formula & case & functional & remark & result \\
\hline
polar orthorhombic (Pca21) HfO2 with Y on 12.5% of the cation sites and Mo on 6.25% of the cation sites & stress-free, one quasi-random Hf26Y4Mo2O64 cell & r2SCAN+rVV10 & - & mean Born effective charge of Y 4.05 e; mean Born effective charge of Hf 5.23 e; mean Born effective charge of Mo 6.13 e; mean Born effective charge of O -2.57 e \\
tetragonal (P42/nmc) HfO$_2$ co-doped with 3.12 at.% Y and 3.12 at.% P (cation basis) & stress-free, one quasi-random Hf30YPO64 cell & r2SCAN+rVV10 & the tetragonal cell is distorted, and is tetragonal only on average; the cell is held, and may deform if free & mean Born effective charge of Y 3.96 e; mean Born effective charge of Hf 5.24 e; mean Born effective charge of P 4.07 e; mean Born effective charge of O -2.58 e \\